First-principles data

diamond-cubic Ge (Fd-3m) | GFN1-xTB (tight binding) | density of states within about 0.4 eV of the Fermi level: 0.065 states/eV per atom